NiTa2S6, V_S[0] (next to 1 Ni) in a sheet, supercell size: 27 atoms
functional: PBEsol
remark: doubtful
net spin magnetic moment per cell: 0.384 μB

monoclinic PbCd3Se4 (No. 6), As_Se (site 1 of 4), x_As = 6.25%
functional: r²SCAN
net spin magnetic moment per cell: 0.926 μB
highest spin magnetic moment among all atomic sites: 0.147 μB